DFT results

HSE06-D3(BJ)//r²SCAN+rVV10 predicts that the reaction PCl3(g) → PCl2* + Cl* (dissociative adsorption) at the two atoms of one dimer (bare Si and bare Si) on Cl-terminated Si(001)-2×1 (except at the reaction site) (in-plane supercell area of 2.36 nm²) (remark: not checked against measurements) has an E_ads before reaction (negative = bound) of -1.10 eV and a product energy relative to the isolated reactants of -2.97 eV.